Task: estimate the optB88-vdW//rev-vdW-DF2 result for the reaction CoCp2* → Co(cyclo[CCHCHCHCH])(Cp)* + H* on Co(0001) (remark: the same calculation in rev-vdW-DF2 missed its lab check; it probably has a faster way to split).
Answer: activation barrier from the adsorbed reactant 0.40 eV and energy of the transition state relative to the gas-phase reactant -1.04 eV

Task: estimate the ωB97M-V/SMD//B3LYP-D4 result for neutral Si–N hydrolysis of Si(OH)3-NH2 (Si3N4 cluster model) in water (microsolvated by 2 additional waters, in pure water, associative channel) (remark: this method missed its lab check; ωB97M-V's Si-N barriers are far below those from measured etch rates).
Answer: gas-phase electronic part of the Gibbs energy barrier at 25 °C 12.0 kJ/mol, continuum solvation part of the Gibbs energy barrier at 25 °C -5.4 kJ/mol, zero-point part of the Gibbs energy barrier at 25 °C 7.1 kJ/mol, thermal enthalpy part of the Gibbs energy barrier at 25 °C -6.7 kJ/mol and entropic (-TΔS) part of the Gibbs energy barrier at 25 °C 53.3 kJ/mol

Q: What does r2SCAN ΔSCF give for an In atom (with a share of the trapped electrons; neighbours O at 2.24, 2.24, 2.26, 2.26 and 2.30 Å; nearest metal In at 3.07 Å; 1.87 Å from the defect) at an O vacancy (charge 0; the missing O was bonded to 3 In; nearest metals In at 1.3 Å, In at 1.9 Å, In at 2.6 Å, In at 3.6 Å and Zn at 3.8 Å) in a-InGaZnO (In:Ga:Zn = 3:1:2) (remark: not checked against measurements; a learned potential made the glass)?
A: The core-level In 3d binding-energy shift (relative to its element's mean in the defect-free film) is -0.21 eV.

Task: estimate the transition-state theory on HSE06-D3(BJ)//r2SCAN+rVV10 result for the reaction Ru(PhEt)(Et-chd) → C16H21Ru* + H* (by C-H scission; Ru(PhEt)(Et-chd) = (1-ethyl-1,4-cyclohexadiene)(ethylbenzene)ruthenium) on Cu2O(100) with 5.6 bridging OH/nm² (model of native copper oxide) (1.43 nm² periodic slab, gas held at 10 Pa) (remark: r2SCAN+rVV10 missed its lab check on sticking probabilities; a lower path may exist; crowded by its periodic images; with estimated vibrations).
Answer: log10 of the rate constant of the reaction from the adsorbed state in s⁻¹ (250 °C) -3.9

Task: estimate the DFT-r2SCAN result for a Ga atom (bonded to 5 O; to 6 O without the defect; 3.64 Å from the defect) at an O vacancy holding one H (charge -1; as H on metal; the missing O was bonded to 4 In; nearest metals In at 2.0 Å, In at 2.1 Å, In at 2.2 Å, In at 2.8 Å and Ga at 3.3 Å) in a-In-Ga-O (cation ratio In:Ga = 1:2) (remark: not checked against measurements; a learned potential made the glass; metals trap two of the electrons, and in HSE06 such forms are almost never as stable as charge +1; without the cell's charged background, about 0.2 eV higher per unit of positive charge; with the core hole its sign may differ).
Answer: initial-state Ga 1s binding-energy shift (relative to its element's mean in the defect-free film) 0.09 eV and initial-state Ga 1s binding-energy shift (relative to the same atom without the defect) -0.47 eV

Task: estimate the optB88-vdW//rev-vdW-DF2 result for the dissociation of adsorbed BO into adsorbed B and O on the Al-terminated γ-TiAl(110) surface (remark: the same calculation in rev-vdW-DF2 missed its lab check).
Answer: activation barrier from the adsorbed reactant 0.88 eV

Task: estimate the LAK on r2SCAN geometries result for an O atom (bonded to 3 In; 2.83 Å from the defect) at an O vacancy (charge 0; the missing O was bonded to 2 In and 1 Ga; nearest metals Ga at 1.6 Å, In at 1.8 Å, In at 2.4 Å, Ga at 3.3 Å and Zn at 3.4 Å) in InGaZnO4 quenched into the amorphous state at 3 K ps⁻¹ (remark: such values missed their lab check; a learned potential made the glass).
Answer: quadrupole coupling C_Q of ¹⁷O 3.62 MHz

Task: estimate the DFT-PBEsol result for CaTiO3 (perovskite, 8 f.u. cell, 4 La in place of Ca, 4 Al in place of Ti) (one quasi-random atomic arrangement, lattice vectors frozen at their stress-free values, symmetry P1, pseudo-cubic axes a, b, c from shortest to longest, one domain at 0 K) (remark: the same calculation in r2SCAN+rVV10 missed its lab check; the perovskite cell's tilts and polarity may come from its cation order; the cell is polar, so this may be a frozen ferroelectric's response; r2SCAN+rVV10 overestimates undoped CaTiO3's permittivity).
Answer: permittivity between fields of ±1 MV/cm (along c) 50.4, polarization induced by 1 MV/cm (along c, in the stiffer sense) 4.15 μC/cm², energy density stored at 1 MV/cm (along c, in the stiffer sense) 2.03 J/cm³, polarization induced by 1 MV/cm (along c, in the softer sense) 4.59 μC/cm² and energy density stored at 1 MV/cm (along c, in the softer sense) 2.32 J/cm³

Task: estimate the DFT-PBEsol result for wurtzite Al0.75Sc0.25N doped with 8.33% La on the cation sites ((0001) film, -1% biaxial strain, one Al32Sc12La4N48 SQS) (remark: not checked against measurements).
Answer: lattice constant a 3.264 Å and lattice constant c 5.130 Å

Task: estimate the RPBE//rev-vdW-DF2 result for the surface reaction HCOOH_ads → CHOH_ads + O_ads on Mo(110) with 10.7 × 10¹⁴ cm⁻² of preadsorbed F (A = 1.12 nm²) (remark: not checked against measurements; the layer rearranges into a higher form than its reference, and a lower one may exist; the layer has a lower arrangement that the search missed).
Answer: reaction energy (each species adsorbed separately) -1.00 eV

Q: What does DFT-r2SCAN give for a (30-32) twin boundary in MoP with the WC structure?
A: The radius of the largest interstitial hole, to the nearest nucleus is 2.44 Å.

Task: estimate the LC-ωPBE-D3(BJ)/SMD//B3LYP-D4 result for the Si–Cl bond-breaking reaction in the aqueous acid hydrolysis of SiCl(OH)2-Cl by H3O⁺ (3 additional explicit water molecules, 1 M etchant, associative mechanism) (remark: this method missed its lab check; probably too high, as the hydronium must stay beside the bond).
Answer: Gibbs energy of the reactant complex relative to the separated reactants (25 °C) 34.0 kJ/mol, Gibbs energy of the first transition state relative to the separated reactants (Si-O forms, 25 °C) 71.1 kJ/mol, Gibbs energy of the intermediate relative to the separated reactants (adduct, 25 °C) 60.4 kJ/mol, Gibbs energy of the second transition state relative to the separated reactants (Si-Cl breaks and H transfer, 25 °C) 63.1 kJ/mol and Gibbs energy of the product complex relative to the separated reactants (25 °C) 33.5 kJ/mol

Q: What does r2SCAN-D4//ωB97X-D3(BJ) give for the product complex of the gas-phase protolysis ScCp3 + HCl → ScCp2Cl + CpH (S = 0) (remark: not checked against measurements)?
A: The enthalpy at 298 K relative to the separated reactants is -136.8 kJ/mol.

Q: What does rev-vdW-DF2 give for solid C2H6Cl3NOSi (SMILES CN(C)O[Si](Cl)(Cl)Cl) (molecular solid, space group: P21/c, formula units per primitive cell: 8)?
A: The density is 1.624 g/cm³ and the lattice constant along the unique axis is 7.421 Å.

Task: estimate the ωB97M-V//r2SCAN+rVV10 result for the reaction [C4H9S]* + Hf(OtBu)4 → OtBu* + [C4H9S]Hf(OtBu)3 (Hf(OtBu)4 = tetrakis(tert-butoxo)hafnium) at a full inhibitor layer of butanethiol (bound by BuSH + OH* → C4H9S* + H2O; 3.3 per nm²) on amorphous HfO2 surface bearing 6.7 OH groups per nm² (supercell area of 1.19 nm²) (remark: not checked against measurements; one patch of a glass that a learned potential made; the separated products may be too high).
Answer: reaction energy (from the separated reactants to the separated products) 0.32 eV

Q: What does LAK on r2SCAN geometries give for a Zn atom (bonded to 4 O; 2.84 Å from the defect) at interstitial H (charge -1; as a hydroxyl; nearest metals In at 2.3 Å, Zn at 2.5 Å, In at 2.6 Å, Zn at 2.8 Å and In at 2.9 Å) in a-InGaZnO (In:Ga:Zn = 4:2:3) (remark: such values missed their lab check; a learned potential made the glass; metals trap two of the electrons, and in HSE06 such forms are almost never as stable as charge +1; includes a lasting rearrangement of the glass)?
A: The quadrupole coupling C_Q of ⁶⁷Zn is 29.1 MHz.

Task: estimate the HSE06-D3(BJ)//r2SCAN+rVV10 result for the reaction OH* + MeSO3H → O3SMe* + H2O (surface group's replacement) on hydroxylated monoclinic ZrO2(-111) surface with a bridging OH density of 4.5 nm⁻² (surface supercell of 1.33 nm²) (remark: not checked against measurements).
Answer: adsorption energy before reaction (negative if bound) -1.43 eV

Q: What does transition-state theory on optB88-vdW//r2SCAN+rVV10 give for the reaction O-H* + Zr(NMe2)4 → O-Zr(NMe2)3* + HNMe2 (with further changes of bonds; Zr(NMe2)4 = tetrakis(dimethylamido)zirconium) on amorphous SiO2 with 4.1 OH per nm² (1.45 nm² cell, gas at 10 Pa) (remark: not checked against measurements; an upper limit; one patch of a glass that a learned potential made; other bonds change too; the slab has a lower form)?
A: The Arrhenius activation energy of desorption of the gaseous product (250 °C) is 1.15 eV and the log10 of the rate constant of desorption of the gaseous product in s⁻¹ (250 °C) is 6.3.

Q: What does RPBE give for a single Al adatom on two layers of pseudomorphic Al on Ru(0001) (remark: not checked against measurements; the adatom is metastable, as it's lower once it enters or rearranges the surface; the added element's arrangement is assumed)?
A: The hopping diffusion barrier in the easiest direction is 0.079 eV.

Task: estimate the PBE0-D3(BJ)//ωB97X-D3(BJ) result for the reactant complex of the gas-phase abstraction Ir(EtCp)(chd) + OH → Ir(cyclo[C(CHCH3)CHCHCHCH])(chd) + H2O (doublet; chd: 1,3-cyclohexadiene) (remark: not checked against measurements).
Answer: enthalpy at 298 K relative to the separated reactants -62.1 kJ/mol

Task: estimate the DFT-HSE06 result for a near-interface H interstitial at Al2O3 on Al0.25Ga0.75N(0001) (5.0 Å into the Al0.25Ga0.75N from interface 2, the N face, (000-1), of Al0.25Ga0.75N against Al2O3, bonded to 1 Ga + 1 N at charge +1, bonded to 1 Al + 2 Ga at charge -1) (remark: one site in one model; one charge is only metastable; this method missed its lab check; includes rebonding).
Answer: vertical level above valence band of Al0.25Ga0.75N (charge 0 to +1) 0.07 eV, relaxation energy after the vertical transition (charge 0 to +1) 3.67 eV and mass-weighted displacement ΔQ between the charge states (+1/0) 7.3 amu^½ Å

Q: What does r2SCAN+rVV10//rev-vdW-DF2 give for zincblende aluminum monophosphide (remark: not checked against measurements; has imaginary modes)?
A: The harmonic free energy of formation at 200 °C (from solid Al and black phosphorus) is -0.710 eV/atom, the harmonic free energy of formation at 300 °C (from solid Al and black phosphorus) is -0.705 eV/atom and the harmonic free energy of formation at 400 °C (from solid Al and black phosphorus) is -0.700 eV/atom.

Q: What does DFT-r2SCAN give for C on N's site next to O on N's site in wurtzite AlN (P63mc) (in its lowest form at each charge) (remark: not checked against measurements)?
A: The relaxation volume (charge 0) is 3.1 Å³, the slope of the formation energy with tensile biaxial strain in the (001) plane (charge 0) is -77 meV/%, the slope of the formation energy with tensile strain under uniaxial stress along [100] (charge 0, minimum over orientations) is -30 meV/% and the slope of the formation energy with tensile strain under uniaxial stress along [100] (charge 0, maximum over orientations) is -22 meV/%.

Q: What does transition-state theory on HSE06-D3(BJ)//r2SCAN+rVV10 give for the reaction Ge-H* + MoO2Cl2 → Ge-Cl* + MoHO2Cl (ligand's swap with surface hydrogen) on Ge(100)-(2×1), with one H on each dimer atom (1.28 nm² cell) (remark: not checked against measurements; the products lie above the transition state)?
A: The log10 of the rate of crossing the barrier in s⁻¹ (from the gas at 1 Torr, per free site, 100 °C) is -2.2, the log10 of the rate of crossing the barrier in s⁻¹ (from the gas at 1 Torr, per free site, 200 °C) is -1.6, the log10 of the rate of crossing the barrier in s⁻¹ (from the gas at 1 Torr, per free site, 300 °C) is -1.2, the log10 of the rate of crossing the barrier in s⁻¹ (from the gas at 1 Torr, per free site, 400 °C) is -0.9, the log10 of the rate constant of crossing the barrier in s⁻¹ (from the adsorbed state, 100 °C) is 1.2 and the log10 of the rate constant of crossing the barrier in s⁻¹ (from the adsorbed state, 200 °C) is 3.6.

Q: What does r2SCAN+rVV10//rev-vdW-DF2 give for the reaction Ir(Me-amd)(CO)2* → Ir(CH3NC(CH2)NCH3)(CO)2* + H* on Si-terminated IrSi(011) (axes b < a < c) (Me-amd: N,N'-dimethylacetamidinate) (remark: this method puts whole depositions too far uphill)?
A: The reaction energy (each species adsorbed separately) is -0.03 eV.

Task: estimate the PBEsol in Quantum ESPRESSO on r2SCAN+rVV10 geometries result for (001)-oriented polar orthorhombic ZrO2 (space group Pca2_1) between short-circuited (111)-oriented aluminum electrodes (thickness 8 cation planes, fcc-Al strained in plane to the ferroelectric, atomically sharp interfaces, monodomain, polarization with respect to the cubic fluorite phase) (remark: not checked against measurements; the electrode is strained by up to 6.5%).
Answer: out-of-plane electric field in the film (negative if it opposes the polarization) 0.4 MV/cm

Q: What does PBEsol ΔSCF on r2SCAN+rVV10 geometries give for a surface Ru atom (bonded to 6 Al and 4 Ru, and to Ga of the adsorbate; level with the adsorbate-free surface's top heavy atom; one of 2 alike) beside reacted GaEt3 (split into C2H5Ga (on Al and Ru) and 2 × C2H5 (on Ru)) on bare RuAl(110) (coverage 1.00 per nm²) (remark: its lab check passed, but had no case like this; its calibration, in a metal, may not carry over; other products may be lower)?
A: The core-level Ru 3d5/2 binding energy (from the Fermi level, calibrated to one measured line) is 278.69 eV.

Q: What does DFT-r2SCAN give for Co hopping between interstitial positions in anatase titanium(IV) oxide (path: the lowest for long-range travel, charge +3) (remark: not checked against measurements)?
A: The migration barrier is 0.90 eV.

Task: estimate the optB88-vdW//rev-vdW-DF2 result for CH2C(O)CHCHCHCH* + O* -> CH2C(O)CHCCHCH* + OH* on Rh (111) (remark: not checked against measurements).
Answer: reaction energy (each species adsorbed separately) 0.29 eV

Q: What does r2SCAN ΔSCF on r2SCAN+rVV10 geometries give for a Zr atom (bonded to 4 N, and to 2 Ir of the surface) of intact adsorbed Zr(NMe2)4 on adsorbate-free Ir (111) facet (surface coverage 0.98 nm⁻²) (remark: its lab check passed, but had no case like this; its calibration, in a metal, may not carry over; less sure for a transition metal in a compound)?
A: The core-level Zr 3d5/2 binding energy (from the Fermi level, calibrated to one measured line) is 180.05 eV.

Q: What does r2SCAN+rVV10 give for polar orthorhombic (Pca21) ZrO2 with Ga on 3.12% of the cation sites, Sc on 3.12% of the cation sites and compensating vacancies on 1.56% of the O sites (stress-free, one quasi-random Zr30GaScO63 cell, uniform polarization reversal with the polar and spacer layers swapping roles) (remark: not checked against measurements)?
A: The switching barrier is 36.0 meV per formula unit, the energy of the reversed state relative to the start, with the dopants left in place is 20.1 meV per formula unit and the spontaneous polarization (half the charge switched along c) is 47.5 μC/cm².

Q: What does harmonic transition-state theory on r2SCAN+rVV10//rev-vdW-DF2 give for *Al(CH3)3F → *Al(CH3)3 + *F on Al3Ta(110) (Al-terminated) (remark: the same calculation in rev-vdW-DF2 missed its lab check on barriers; only an estimate, as no saddle converged)?
A: The log10 of the forward rate constant in s⁻¹ (200 °C) is 5.0, the log10 of the forward rate constant in s⁻¹ (300 °C) is 6.4, the log10 of the forward rate constant in s⁻¹ (400 °C) is 7.3 and the log10 of the backward rate constant in s⁻¹ (300 °C, per site at unit coverages) is 6.5.